First-principles data

transition-state theory on r²SCAN+rVV10 gives the reaction Ru(dmbd)(CO)3 → Ru(dmbd)(CO)2* + CO* (Ru(dmbd)(CO)3 = tricarbonyl(2,3-dimethylbutadiene)ruthenium) at a full inhibitor layer of butanethiol (bound by BuSH → C4H9S* + ½ H2; 5.6 per nm²) on TiN(100) (clean surface) (cell footprint 1.78 nm², gas pressure set to 10 Pa) (remark: not checked against measurements; from a constrained structure, not a true saddle; its electronic state is in doubt; the inhibitors move aside, over an unknown barrier; the reference layer relaxed to a lower form; with estimated vibrations) a log10 of the prefactor of the reaction from the adsorbed state in s⁻¹ (250 °C) of 11.8 and a log10 of the rate constant of the reaction from the adsorbed state in s⁻¹ (250 °C) of -46.2. optB88-vdW//r²SCAN+rVV10 predicts that the reaction Hf(MeCp)2Me(OMe) → Hf(MeCp)2Me* + OMe* (Hf(MeCp)2Me(OMe) = methoxo(methyl)bis(methylcyclopentadienyl)hafnium) on bare (110) face of molybdenum (1.12 nm² periodic slab model) (remark: not checked against measurements; other bonds change too) has a reaction energy (from the separated reactants to the adsorbed products, with the surface annealed) of -2.46 eV. HSE06 ΔSCF on r²SCAN+rVV10 geometries gives an F atom (bonded to W; accepting an H bond from O; one of 4 alike) of intact adsorbed WOF4 on hydroxylated α-Al2O3(0001), with 15.3 bridging OH per nm² (coverage 0.73 per nm²) (remark: its lab check passed, but had no case like this; less sure, as electrons probably drifted into a level that the hole pulls down) a core-level F 1s binding energy (from the vacuum level of the adsorbate-free surface, calibrated to one measured line) of 690.86 eV. ωB97M-V//ωB97X-D3(BJ) predicts that the gas-phase dissociative ionization e⁻ + Ru(CO)3(PMe3) → Ru(CO)3 + PMe3⁺ + 2 e⁻ (remark: not checked against measurements) has a thermochemical threshold energy at 0 K of 9.84 eV. rev-vdW-DF2//r²SCAN+rVV10 gives the reaction Ru(C6H6)(chd) → C12H13Ru* + H* (by C-H scission; Ru(C6H6)(chd) = (benzene)(1,3-cyclohexadiene)ruthenium) at a full inhibitor layer of bis(dimethylamino)dimethylsilane (bound by SiMe2(NMe2)2 → SiC6H17N2* + ½ H2; 1.9 per nm²) on bare (0001) face of ruthenium (1.57 nm² periodic slab model) (remark: not checked against measurements; the inhibitors move aside, over an unknown barrier) a reaction energy (from the separated reactants to the adsorbed products) of -0.35 eV. optB88-vdW//r²SCAN+rVV10 gives the reaction Si-H* + Ru(C6H6)(chd) → Si-Ru(chd)(C6H6·H)* (Ru(C6H6)(chd) = (benzene)(1,3-cyclohexadiene)ruthenium) on Si(100)-(2×1) with two H per dimer, one on each dimer atom (1.18 nm² periodic slab model) (remark: r2SCAN+rVV10 missed its lab check on barriers; a higher saddle may lie on the way; a lower path may exist; an unconfirmed saddle) an activation barrier (from the adsorbed state) of 0.87 eV and a transition-state energy (relative to the separated reactants) of 0.13 eV. optB88-vdW//rev-vdW-DF2 gives the reaction 2 [IrCl3]2(g) + 18 SiH2I2(g) → Ir4Si5(s) + 9 SiI4(g) + 4 SiHCl3(g) + 16 H2(g) (remark: this method missed its lab check, putting depositions too far uphill) an electronic reaction energy of -22.99 eV, a reaction free energy with each gas at 1 bar (200 °C) of -26.24 eV, a reaction free energy with each gas at 1 bar (300 °C) of -26.81 eV and a reaction free energy with each gas at 1 bar (400 °C) of -27.42 eV. r²SCAN predicts that an O atom (bonded to 2 In and 1 Zn at 1.94 to 2.10 Å) in amorphous mixed oxide of indium, gallium and zinc in the atomic proportions 5:1:3 (pristine structure from quench run 3) (remark: such values missed their lab check; a learned potential made the glass) has a quadrupole coupling C_Q of ¹⁷O of 5.34 MHz and a field-gradient asymmetry η of 0.80. PBE0-D3(BJ)//ωB97X-D3(BJ) predicts that the gas-phase dissociation CF3CH2CHF2 → CHF2CHCF3 + H (parent molecule: 1,1,1,3,3-pentafluoropropane) (remark: not checked against measurements) has a bond dissociation energy at 0 K of 4.27 eV. RPBE on r²SCAN geometries gives migration of the Ta interstitial in tetragonal Mo₂N in I4₁/amd (remark: not checked against measurements; the host's order may not be its lowest; the perfect host can distort, which makes this less sure; the ideal crystal is unstable in this method; the whole cell distorts, so it may depend on the cell's size; a lower, rearranged form of the interstitial may be missing) an energy of the true interstitial above the lowest form, where it takes a host atom's site of 0.61 eV. B3LYP-D4/C-PCM gives the first intermediate in the aqueous cleavage of the Si-O bond of SiF3-OSiH3 (a cluster model of SiO2) by water (helped by F⁻) (3 further explicit waters, etchant at 1 mol/L, associative path; at this point: adduct) a Si-O distance (bond to the leaving group) of 1.647 Å. PBE0-D3(BJ) on r²SCAN+rVV10 geometries predicts that one Ne atom in amorphous Si4O5N2 (at one cell's bottleneck, in a ring of 7 Si, 2 N and 5 O atoms, centred 2.11 Å from the nearest atom of the undisturbed glass, closest contact Ne to N 2.31 Å) (remark: not checked against measurements; a learned potential made the glass; the barrier is only a lower bound for its path; the top is approximate, as no saddle converged) has a barrier to permeation (highest point of the easiest path through the glass, relative to the free gas) of 1.08 eV and a barrier to diffusion (highest point of the easiest path through the glass, relative to the lowest site) of 1.13 eV. r²SCAN+rVV10 predicts that an unsupported 5-cation-layer (111) slab cleaved from ferroelectric o-ZrO₂ (Pca21) (polar along c, peroxide formed by adding 1 O to each face of the 46 Å² cell) (remark: not checked against measurements; it may have no barrier to the lower form; only metastable; the k-mesh can miss a band edge) has an electron affinity (from the bulk band edge, polarization's positive face) of 2.15 eV and an electron affinity (from the bulk band edge, polarization's negative face) of 4.01 eV. RPBE//rev-vdW-DF2 gives O–P bond scission of PO* to O* + P* over the Al termination of θ-CuAl₂(001) (remark: not checked against measurements) a reaction energy (each species adsorbed separately) of -1.70 eV. PBE0-D3(BJ) predicts that gaseous [CdBr2]2 has a shortest Cd-Br distance (centre to ligand) of 2.421 Å, a longest Cd-Br distance (centre to ligand) of 2.617 Å, an intrinsic atomic orbital charge on the central Cd of 1.30 e, a Bader charge on the central Cd of 1.00 e and a distance between the two central atoms of 3.603 Å. r²SCAN+rVV10//rev-vdW-DF2 gives the reaction cyclo[CH(SiI₂)CHCHCHCH]* → (Cp)* + SiI₂* on Si-terminated CoSi₂(111) (remark: not checked against measurements) a reaction energy (each species adsorbed separately) of -0.08 eV.